First-principles data

According to BEEF-vdW, a substitutional magnesium impurity at the silver site in silver gallium ditelluride (space group P-4m2) (site fraction 1/8) has a calculated gap between filled and empty levels of 0.000 eV.
At the r2SCAN level, a neutral native silver interstitial in MgY2Ag (space group Fm-3m) (32-site supercell) shows a largest shift of a host atom of 1.114 Å.
At the r2SCAN level, a neutral Y vacancy in Y3PdNiCuAl3 (space group P3) (27-atom cell, from the pure elements) shows a formation energy of 3.49 eV.
According to PBEsol+SOC, a (010) surface slab of LuNi (~8 Å thick, outermost Lu replaced by La) has a work function of 2.96 eV.
According to PBEsol, Sb substituting for Cd in Ag2CdSiSe4 (space group I-42m) (1 in 4) (remark: doubtful: it includes the strain energy of another functional's geometry) has a substitution energy of 1.86 eV.
According to HSE06, Hg substituting for In (site 1 of 2) in Pd3InAs (space group P1) (1 in 6) (remark: doubtful: it includes the strain energy of another functional's geometry) has a substitution energy of 0.91 eV.
At the HSE06 level, the (010) surface of Ta2NbAsP2 (space group Amm2) (14.9 Å film) shows a density of states within about 0.2 eV of the Fermi level of 0.192 states/eV per atom.
At the PET-MAD-S 1.6 (machine-learned potential) level, ordered PtPd3As0.5P0.5 (space group Cm) shows a bulk modulus of 161 GPa.
At the SG4 level, MgV2Rh3 (space group P4/mmm) shows a density of states within about 0.2 eV of the Fermi level of 1.136 states/eV per atom.
According to r2SCAN, BaCuSnSb (100) (space group Cmcm) (t_film = 11.8 Å) has a mean distance to the nearest neighbour of 2.854 Å, a distance between the film's outermost nuclei of 10.11 Å and a shortest distance between two atoms of 2.590 Å.
At the PBEsol level, the (010) surface of TiWNi2Si2 (space group P21/m) (9.0 Å film) shows a surface energy of 2.86 J/m².
At the r2SCAN level, a neutral palladium vacancy (11-fold site) in Pd8As2P (space group P-1) (33-site supercell) shows a largest shift of a host atom of 0.523 Å.
At the MS0 level, the (11-20) surface of HfInSe2 (space group R3m) (3.6 Å film) (remark: doubtful) shows a work function of 4.10 eV.
According to PET-OMAD-S (machine-learned potential), VMo2B2 (space group P4/mbm) has a formation energy of -0.62 eV per atom.
According to HSE06, a substitutional calcium impurity at the tin site in cubic niobium-three-tin (site fraction 1/8) has a substitution energy of 4.10 eV.
At the vdW-DF-cx level, InCu3O2 (110) (space group Cmce) (t_film = 6.9 Å) shows a calculated smallest direct gap of 0.491 eV.